MACE-MPA-0 (machine-learned potential) predicts that KLaO6Ta2 in Fm-3m, No. 225 has a bulk modulus of 195 GPa.
DFT (r2SCAN) gives AlCuNiTi in Imm2, No. 44 an elastic Debye temperature of 475.1 K.
hybrid DFT (HSE06) predicts that AgBaMg(001) surface in Pnma, No. 62 (13.5 Å film) has a computed band gap of 0.0 eV.
DFT (PBEsol) predicts that a neutral zirconium-site vacancy (VZr) (site 2 of 2) in N4RuTiZr2 in P2_1/m, No. 11 (32-atom cell) has a density of states within about 0.4 eV of the Fermi level of 0.286 states/eV per atom.
SCAN+rVV10 gives iodine replacing selenium (ISe) (next to 1 Hg and 3 Mg) in ordered Mg0.5Hg0.5Se in Pmn2_1, No. 31 (1 in 16) (remark: doubtful: it includes the strain energy of another functional's geometry) a substitution energy of 0.7 eV.
r²SCAN+D4 gives anti-Ruddlesden-Popper I2Na4O(100) surface (6.9 Å film) a surface energy of 0.3 J/m².
HISS gives a thin film exposing the (100) face of F6K2NaSc (about 12 Å thick) an ionization potential of 9.1 eV.
DFT (r2SCAN) gives a neutral silver-site vacancy (VAg) in silver tantalate (AgTaO3) in R-3c, No. 167 (40-atom cell) a mean outward shift of the defect site's first shell of neighbours of 0.040 Å and a largest shift of a host atom of 0.047 Å.
MACE-MPA-0 (machine-learned potential) predicts that orthorhombic ClO4Tl(010) surface (8.6 Å film) has a surface energy of 0.1 J/m².
DFT (r2SCAN) gives lead replacing copper (PbCu) in CuGaHg2Te4 in I-42m, No. 121 (1 in 4) a computed gap between filled and empty levels of 0.000 eV.
DFT (LDA) predicts that Se6SnSr5(010) surface in C2/m, No. 12 (19.6 Å film) (remark: doubtful: it includes the strain energy of another functional's geometry) has a surface energy of 0.9 J/m².
hybrid DFT (HSE06) predicts that the (100) surface of AgCuIn2Se4 in I-42m (11.8 Å film) (remark: doubtful: it includes the strain energy of another functional's geometry) has a surface energy of 0.8 J/m².